Simulation summary

Calculations on Ga$_3$BN$_4$ (Cm, #8) with r²SCAN with independent particles and HSE06's gap yield an Abbe number V$_d$ of 30.8, a polarization anisotropy of the absorption onset of 0.31 eV, an IPA optical dielectric constant of 4.95, a theoretical maximum solar cell efficiency for a film 500 nm thick of 0.4 % and an optical absorption coefficient α at 589 nm of 0.00 per μm.